DFT results

According to HSE06, TlRe3Se4Cl2 in P-1, No. 2 has a calculated direct band gap of 2.36 eV, a calculated electronic band gap Eg with SOC included of 2.10 eV and a calculated lowest direct energy gap with spin–orbit effects of 2.21 eV. According to r2SCAN+rVV10, LiPF in P-3m1, No. 164 has an in-plane (ab) electron effective mass of 0.23 mₑ.